Simulation summary

Formula & Space group & Case & Functional & Result \\
\hline
orthorhombic AgCu$_5$ & #65 & - & r2SCAN & nearest neighbours (Cu–Cu) 2.51 Å; nearest neighbours (Cu–Ag) 2.61 Å \\
tetragonal GaInMg$_2$Sr & #107 & - & r2SCAN & quadrupole coupling size (Mg) 2.27 MHz; highest NQR line (Mg) 0.672 MHz; field gradient Vzz (In) -4.01 ×10²¹ V/m²; field gradient's asymmetry (In) 0.00; quadrupole coupling size (In) 74.9 MHz; highest NQR line (In) 12.5 MHz \\
tetragonal CaY$_2$Zn$_2$ & #127 & - & r2SCAN & permittivity at 633 nm (ε1) -7.1; permittivity at 633 nm (ε2) 11 \\
monoclinic BaBiPd$_2$Sb & #11 & - & r²SCAN+rVV10 & theoretical band gap 0.00 eV \\
tetragonal Cu$_2$Ni$_5$Zn & #139 & - & r2SCAN & interband ε2 (3 eV) 10; interband ε2 (5 eV) 7.2 \\
tetragonal GaLa$_2$Pd$_4$Zn$_3$ & #115 & - & r2SCAN & permittivity at 633 nm (ε1) -6.3; permittivity at 633 nm (ε2) 14 \\
ScGeSe & P4/nmm & - & r2SCAN & shear modulus 49.4 GPa; Young's modulus 124 GPa; Poisson ratio 0.25; density 5.55 g/cm³; hydrostatic bulk modulus 82.6 GPa; universal anisotropy index 0.65 \\
Ni3Pt & I4/mmm & - & r2SCAN & states at the Fermi level per eV per atom of its element (Ni 3d) 1.38; states at the Fermi level per eV per atom of its element (Pt 5d) 0.48 \\
InCr5Se8 & C2/m & - & r2SCAN & formation energy -0.79 eV/atom \\
Mo$_6$Se$_8$Tm Chevrel phase & - & - & r2SCAN & field gradient Vzz (Mo) 3.31 ×10²¹ V/m²; field gradient's asymmetry (Mo) 0.88; quadrupole coupling size (Mo) 1.76 MHz; highest NQR line (Mo) 0.475 MHz \\
monoclinic Br$_2$CoFRb & #11 & - & r²SCAN+U+rVV10 & field gradient Vzz (Rb) 3.86 ×10²¹ V/m²; field gradient's asymmetry (Rb) 0.77; quadrupole coupling size (Rb) 12.5 MHz; highest NQR line (Rb) 6.81 MHz; field gradient Vzz (Co) -8.53 ×10²¹ V/m²; field gradient's asymmetry (Co) 0.69 \\
orthorhombic As$_2$GeHf$_3$ & #71 & - & r2SCAN & states at the Fermi level 0.40 per eV per atom \\
monoclinic SbSeSn$_4$Te$_2$ & #10 & - & r²SCAN+rVV10 & colour CIELAB (L*) 88; colour CIELAB (a*) 2; colour CIELAB (b*) 0.00; colour CIELAB (C*) 2 \\
orthorhombic AuBa$_8$IrPt$_2$ & #65 & - & r2SCAN & permittivity at 633 nm (ε1) -3.6; permittivity at 633 nm (ε2) 9.1 \\
příbramite (CuSbSe2) & Pnma & - & r²SCAN+rVV10 & bulk over shear modulus 1.99; longitudinal sound speed 3.68 km/s; transverse sound speed 2.02 km/s; mean sound speed 2.25 km/s; Debye temperature 234 K; minimum lattice thermal conductivity 0.52 W/(m K) \\
Fe3Al5O12 & C2/m & - & r²SCAN+U & volume 9.9 Å³/atom \\
tetragonal La$_4$Sb$_2$Si & #122 & - & r²SCAN+rVV10 & nearest neighbours (La–Si) 3.04 Å; nearest neighbours (La–Sb) 3.21 Å \\
MoSeBr3 & P2/c & - & r²SCAN+U+rVV10 & theoretical least direct gap 1.72 eV \\
rhombohedral BCl$_2$CsO$_3$Zn$_2$ & #155 & - & r2SCAN & bulk modulus 36 GPa \\
rhombohedral platinum tribromide & #148 & - & r²SCAN+rVV10 & gap slope with pressure -16.4 meV/GPa; theoretical gap slope with log volume 0.39 eV; theoretical least direct gap slope with log volume -0.07 eV; hydrostatic bulk modulus 23.6 GPa \\
rhombohedral F$_{12}$NiRb$_2$Rh$_3$ & #166 & - & r²SCAN+U & quadrupole coupling size (Ni) 2.73 MHz; highest NQR line (Ni) 1.37 MHz; field gradient Vzz (Rh) 3.77 ×10²¹ V/m²; field gradient's asymmetry (Rh) 0.64 \\
monoclinic Ga$_4$O$_8$Sn & #12 & 119Sn Mössbauer effect & r2SCAN & isomer shift against CaSnO3 or SnO2 (Sn) 0.08 mm/s; quadrupole splitting (Sn) 0.71 mm/s; field gradient Vzz (Sn) -8.01 ×10²¹ V/m²; field gradient's asymmetry (Sn) 0.63 \\
tetragonal CaCeF$_8$Li$_2$ & #82 & - & r2SCAN & hole mass (in the ab plane) 15 m_e; hole mass (along c) 7.1 m_e \\
Co2MnSi & P4/mmm & - & r2SCAN & unscreened plasma energy of free electrons 3.90 eV; least unscreened plasma energy over polarisations 3.82 eV; lowest plasmon 19.58 eV; sunlight absorbed by an opaque piece 50 %; daylight through a 10 nm film 24 %; width of hyperbolic range 0.00 eV \\
trigonal As$_3$HfY$_2$ & #164 & - & r2SCAN & resistivity times mean free path along worst axis 44.7 ×10⁻¹⁶ Ω m² \\
orthorhombic RhSi$_3$Y$_2$ & #69 & - & r2SCAN & formation energy -1.00 eV/atom \\
orthorhombic HfNiSc$_2$ & #63 & - & r2SCAN & absorption of a small sphere in water (400 to 700 nm) 17 μm²/μm³; absorption of a small sphere in water (700 to 1350 nm) 5.6 μm²/μm³ \\
Bi2ZnMnO6 & P4mm & - & HSE06 & sizes of the largest moments within atomic spheres (Mn) 2.46 μB \\
tetragonal Ge$_3$Pt$_4$Sr$_2$Ti & #115 & - & r2SCAN & elastic constant (C11) 165 GPa; elastic constant (C12) 60.6 GPa; elastic constant (C13) 107 GPa; elastic constant (C33) 164 GPa; elastic constant (C44) 47.0 GPa; elastic constant (C66) 14.2 GPa \\
tetragonal La$_2$NiPt$_3$Zn$_4$ & #115 & - & r2SCAN & formation energy -0.75 eV/atom \\
monoclinic F$_6$LaMo & #12 & - & r²SCAN+U & magnetic moment 0.38 μB/atom \\
triclinic C$_{16}$H$_{18}$NO$_3$P & #2 & - & r²SCAN+rVV10 & electrons per atom (filled shells, O 2p) 4.7; band centre from the valence band top (filled shells, O 2p) -4.18 eV; electrons per atom (filled shells, N 2p) 4.1; band centre from the valence band top (filled shells, N 2p) -4.52 eV \\